layered hexagonal (held flat) GaN with Be on 12.5% of the cation sites and Ge on 12.5% of the cation sites (stress-free, one quasi-random Ga36Be6Ge6N48 cell) was studied in r²SCAN+rVV10, where its ECN of Ga equals 3.4, its mean bond distance of Ga to its bonded neighbours equals 1.919 Å, its ECN of Ge equals 3.6, its mean bond distance of Ge to its bonded neighbours equals 1.870 Å, its ECN of Be equals 3.0 and its mean bond distance of Be to its bonded neighbours equals 1.740 Å.

layered hexagonal (held flat) GaN with Mg on 6.25% of the cation sites and Mo on 2.08% of the cation sites (stress-free, one quasi-random Ga44Mg3MoN48 cell) was studied in r²SCAN+rVV10, where its ECN of Ga equals 3.6, its mean bond distance of Ga to its bonded neighbours equals 1.946 Å, its ECN of Mg equals 4.1, its mean bond distance of Mg to its bonded neighbours equals 2.063 Å, its ECN of Mo equals 3.8 and its mean bond distance of Mo to its bonded neighbours equals 1.892 Å.

GaN with 33.3% cation-site Lu doping in the layered-hexagonal (h-BN-type) phase, layers held planar (lattice-matched in plane to wurtzite (0001), biaxially strained by -1%, one SQS supercell (Ga₃₂Lu₁₆N₄₈)) was studied in r²SCAN+rVV10, where its ECN of Ga equals 3.1, its mean bond distance of Ga to its bonded neighbours equals 1.862 Å, its ECN of Lu equals 4.0, its mean bond distance of Lu to its bonded neighbours equals 2.133 Å, its ECN of N equals 2.9 and its mean bond distance of N to its bonded neighbours equals 1.912 Å.

Within r²SCAN+rVV10, cubic rocksalt (B1) GaN with magnesium and germanium substituting 4.17% and 4.17% of the cations, respectively (zero external stress, random alloy modelled by one Ga₄₄Mg₂Ge₂N₄₈ SQS) is found to have an ECN of Ga of 6.0, a mean bond distance of Ga to its bonded neighbours of 2.104 Å, an ECN of Ge of 6.0, a mean bond distance of Ge to its bonded neighbours of 2.034 Å, an ECN of Mg of 6.0 and a mean bond distance of Mg to its bonded neighbours of 2.180 Å.

Within r²SCAN+rVV10, Ca-Nb codoped zincblende GaN with 8.33% and 4.17% of the cations replaced, respectively (zero external stress, random alloy modelled by one Ga₄₂Ca₄Nb₂N₄₈ SQS) is found to have an ECN of Ga of 3.9, a mean bond distance of Ga to its bonded neighbours of 1.951 Å, an ECN of Nb of 4.0, a mean bond distance of Nb to its bonded neighbours of 1.952 Å, an ECN of Ca of 4.0 and a mean bond distance of Ca to its bonded neighbours of 2.242 Å.

Within r²SCAN+rVV10, ZrO₂ + 6.25 at.% Ga (cation basis), orthorhombic Pbca, antipolar, with 1.56% of O sites empty to balance the dopant charge (Zr₃₀Ga₂O₆₃ SQS supercell, one configuration, matched to the polar phase's (111) plane at -1% biaxial strain, own lowest-energy orientation) is found to have an ECN of Ga of 5.5, a mean bond distance of Ga to its bonded neighbours of 2.012 Å, an ECN of Zr of 6.8, a mean bond distance of Zr to its bonded neighbours of 2.139 Å, an ECN of O of 3.4 and a mean bond distance of O to its bonded neighbours of 2.129 Å.